Simulation summary

EAM (force field) run on Al2Cu3Co3(10-10) surface [R-3m, #166], 5.8 Å thin film finished: surface energy per unit area = 1.75 J/m²
PBE run on MgGeN2 [P3m1], (11-20) surface, 16.0 Å film (remark: doubtful: it includes the strain energy of another functional's geometry) finished: surface energy per unit area = 0.99 J/m²
LDA run on B2 AlRu(110) surface [Pm-3m, #221], 4.2 Å thin film (remark: doubtful: it includes the strain energy of another functional's geometry) finished: surface energy per unit area = 2.78 J/m²
PBE run on Hg2SSe(11-20) surface [P3m1, #156], 6.5 Å thin film finished: surface energy per unit area = 0.14 J/m²
PBEsol run on NaSnN [P63mc], (11-20) surface, 8.3 Å film finished: surface energy per unit area = 0.91 J/m²
PET-MAD-S 1.6 (machine-learned potential) run on cubic SnTe(001) surface, 15.7 Å thin film finished: surface energy per unit area = 0.22 J/m²
PBE run on BiNi2Y2Sb(11-20) surface [R3m, #160], 9.1 Å thin film finished: surface energy per unit area = 1.15 J/m²
EAM (force field) run on NiAl [R-3m], (11-20) surface, 5.4 Å film finished: surface energy per unit area = 1.74 J/m²
PBE run on t-NbLaO4(001) surface, 11.7 Å thin film finished: surface energy per unit area = 0.62 J/m²
LDA (VWN) run on Ruddlesden-Popper Ba2PbO4 [I4/mmm], (001) surface, 20.1 Å film (remark: doubtful: it includes the strain energy of another functional's geometry) finished: surface energy per unit area = 0.74 J/m²
LDA run on AlGaScN3(110) surface [I4mm, #107], 8.6 Å thin film (remark: doubtful: it includes the strain energy of another functional's geometry) finished: surface energy per unit area = 1.21 J/m²
PBE+D3 run on CdZnTe2 [P3m1], (11-20) surface, 6.7 Å film (remark: doubtful: it includes the strain energy of another functional's geometry) finished: surface energy per unit area = 0.40 J/m²
WC run on Pd3In [Pm-3m], (111) surface, 9.1 Å film (remark: doubtful: it includes the strain energy of another functional's geometry) finished: surface energy per unit area = 1.31 J/m²
MACE-MPA-0 (machine-learned potential) run on Pd [Fm-3m], (001) surface, 5.8 Å film finished: surface energy per unit area = 1.59 J/m²; vs lab value: Pd (fcc, Fm-3m): mean surface energy 2.1 J/m²
PBEsol run on TiAuAg2 [P4/mmm], (110) surface, 4.8 Å film finished: surface energy per unit area = 1.14 J/m²
r2SCAN run on NiPdCoFe3(010) surface [Cm, #8], 5.4 Å thin film (remark: doubtful: it includes the strain energy of another functional's geometry) finished: surface energy per unit area = 2.24 J/m²
WC run on rock salt YSb(110) surface, 13.0 Å thin film (remark: doubtful: it includes the strain energy of another functional's geometry) finished: surface energy per unit area = 1.16 J/m²
r2SCAN run on BiS2(001) surface [C2/m, #12], 13.2 Å thin film finished: surface energy per unit area = 0.16 J/m²
PET-MAD-S 1.6 (machine-learned potential) run on wurtzite AlP(10-10) surface [P6_3mc, #186], 13.5 Å thin film finished: surface energy per unit area = 0.90 J/m²
PET-MAD-S 1.6+D3(BJ) (machine-learned potential) run on trigonal ZrLi2F6(10-10) surface, 17.2 Å thin film finished: surface energy per unit area = 0.50 J/m²
PBEsol run on D022-Ga3Ti(100) surface, 3.8 Å thin film (remark: doubtful: it includes the strain energy of another functional's geometry) finished: surface energy per unit area = 1.61 J/m²
PBEsol run on TlSe-type TlInS2 [I4/mcm], (100) surface, 7.7 Å film finished: surface energy per unit area = 0.20 J/m²
PBEsol run on w-BN(11-20) surface [P6_3mc, #186], 7.6 Å thin film finished: surface energy per unit area = 2.56 J/m²
LDA run on cuprite (Cu2O), (111) slab, 9.7 Å thin film (remark: doubtful: it includes the strain energy of another functional's geometry) finished: surface energy per unit area = 1.11 J/m²